Computed values

When SrPbGeO₄ (P2₁2₁2₁) is calculated with HSE06@PBE (remark: doubtful: the k-points may have missed a band edge, or a crossing of bands), the theoretical E_g is 4.8 eV. We ran PET-OMat-S (machine-learned potential) on HgSe (P3221) and found that its lowest zone-center optical phonon frequency (negative if imaginary) is 28.59 cm-1. When TaNbCo₆ (P6̄m2) is calculated with rSCAN (remark: doubtful: it includes the strain energy of another functional's geometry), the E_f is -0.1 eV/atom. We ran PW91 on CoAg₂Al (P3m1) (+1.5% strain applied along the [112̄0] axis) and found that its electronic DOS in a window of about ±0.2 eV centered on the Fermi energy is 0.622 states/eV per atom, its average Fermi velocity is 4.045 10⁵ m/s, its spin polarization ratio near the Fermi energy is -35.68 % and its largest on-site spin moment is 1.108 μB. When GaSc₃O₆ (R3) (+0.5% isotropic strain within the (0001) plane) is calculated with optB88-vdW, the theoretical smallest direct gap is 4.307 eV. We ran r2SCAN on In₃GaP₄ (P3m1) (+2% strain applied along the [11̄00] axis) and found that its mean lateral strain ε_lat is -0.500 %. When PdSi (P4/nmm) is calculated with PET-OMat-S (machine-learned potential) (remark: without LO-TO splitting), the ω_max(Γ) is 329 cm-1. We ran PBEsol on MgZnO2 (P3m1) (-4.5% biaxial strain in the (0001) plane, other dimensions held) and found that its energy relative to the unstrained structure is 52.74 meV/atom and its average in-plane stress (σ_xx + σ_yy)/2 (tensile > 0) is -16.93 GPa. We ran HSE06@PBE on Zn2SnGeO6 (R3) (-0.8% biaxial strain in the (10-10) plane) and found that its theoretical smallest direct gap is 3.338 eV. When SbFeO₃ (P4mm) is calculated with PET-OMat-S (machine-learned potential) (remark: not the ground state; without LO-TO splitting), the ω_max(Γ) is 650 cm-1. We ran LDA+SOC on simple cubic Bi (Pm3̄m) and found that its electronic DOS in a window of about ±0.2 eV centered on the Fermi energy is 0.568 states/eV per atom and its average Fermi velocity is 12.49 10⁵ m/s. When a two-dimensional crystal of BiSbSe₂Te is calculated with PBE0@PBE, the electron affinity is 4.2 eV.